{"compound": "BiBrCaS2", "space_group": "C2/m, No. 12", "system": "(100) face, 13.2 Å film", "method": "vdW-DF3-opt2", "E_vac − E_VBM [eV]": 5.8}
{"compound": "K2AuCoO4", "space_group": "Amm2", "system": "(010) surface, 6.6 Å film", "method": "HSE06", "E_vac − E_VBM [eV]": 4.9}
{"compound": "Bi2IInS4", "space_group": "C2/m, No. 12", "system": "(010) face, 3.9 Å film", "method": "HISS+SOC", "E_vac − E_VBM [eV]": 7.1}
{"compound": "Ag2LaLiP2", "system": "(10-10) film, about 15 Å thick (on the ordered crystal's own axes)", "method": "r²SCAN", "E_vac − E_VBM [eV]": 4.6}
{"compound": "double perovskite Ca2FeOsO6", "space_group": "P21/c", "system": "(010) surface, 11.0 Å film", "method": "HSE06", "remark": "doubtful", "E_vac − E_VBM [eV]": 5.9}
{"compound": "SeSi2", "system": "sheet", "method": "r²SCAN", "E_vac − E_VBM [eV]": 4.9}
{"compound": "NaAg2Cl3", "space_group": "I4/mmm", "system": "(001) surface, 16.4 Å film", "method": "r²SCAN+rVV10", "E_vac − E_VBM [eV]": 5.8}
{"compound": "AlCNSi", "space_group": "P3m1, No. 156", "system": "(11-20) face, 10.8 Å film", "method": "WC", "E_vac − E_VBM [eV]": 5.3}
{"compound": "Br5K2Sb", "space_group": "C2, No. 5", "system": "(100) face, 11.8 Å film", "method": "rMGGAC", "E_vac − E_VBM [eV]": 6.3}
{"compound": "ordered PtS1.5Se0.5", "system": "Te replacing S (site 1 of 3) in a sheet, 5.56% Te", "method": "HSEsol", "remark": "doubtful", "E_vac − E_VBM [eV]": 6.4}
{"compound": "RbMoPO5Cl", "space_group": "P4/nmm", "system": "(100) surface, 6.5 Å film", "method": "GGA-PBEsol", "E_vac − E_VBM [eV]": 4.5}
{"compound": "Ag2Ba2Se5Th", "space_group": "C2/m, No. 12", "system": "(100) face, 6.3 Å film", "method": "HSE06", "E_vac − E_VBM [eV]": 4.2}
{"compound": "AgAuBr4Cl2Cs2", "space_group": "I4/mmm, No. 139", "system": "(100) face, 7.5 Å film", "method": "HSE06", "E_vac − E_VBM [eV]": 7.0}
{"compound": "Ba2PSbSn", "space_group": "P21/m, No. 11", "system": "(100) face, 14.7 Å film", "method": "GGA-PBEsol", "E_vac − E_VBM [eV]": 2.9}
{"compound": "CdHgSeTe", "space_group": "Pmc21", "system": "(110) surface, 7.7 Å film", "method": "HSE06", "E_vac − E_VBM [eV]": 5.8}
{"compound": "ordered In0.5Ga0.5P", "space_group": "R-3m, No. 166", "system": "(11-20) face, 9.9 Å film", "method": "r²SCAN", "E_vac − E_VBM [eV]": 4.9}
{"compound": "CsGaHg2Se4", "space_group": "I222, No. 23", "system": "(001) face, 4.6 Å film", "method": "SG4", "E_vac − E_VBM [eV]": 5.3}
{"compound": "Bi2O2ClBr", "space_group": "P4mm", "system": "sheet, 1 layer", "method": "HSE06@PBE", "remark": "doubtful", "E_vac − E_VBM [eV]": 8.0}
{"compound": "Cs2Ge3Te5", "space_group": "C2/m", "system": "(010) surface, 4.3 Å film", "method": "GGA-PBEsol", "E_vac − E_VBM [eV]": 4.3}
{"compound": "AsISr2", "system": "(11-20) film, about 9 Å thick (on the ordered crystal's own axes), with Sb for the outermost As", "method": "r²SCAN", "E_vac − E_VBM [eV]": 3.8}
{"compound": "MgHg2Se3", "space_group": "Imm2", "system": "(010) surface, 12.9 Å film", "method": "HSE06", "E_vac − E_VBM [eV]": 6.3}
{"compound": "Pt3TeS2Se3", "space_group": "Cm", "system": "sheet, 2 layers", "method": "HSE06+D3(BJ)", "remark": "doubtful", "E_vac − E_VBM [eV]": 5.1}
{"compound": "ordered Hf0.5Zr0.5SSe", "space_group": "P21/m, No. 11", "system": "sheet, 1 layer", "method": "rVV10", "E_vac − E_VBM [eV]": 6.0}
{"compound": "F6KOs", "space_group": "R-3, No. 148", "system": "(11-20) face, 7.5 Å film", "method": "GGA-PBEsol", "E_vac − E_VBM [eV]": 7.1}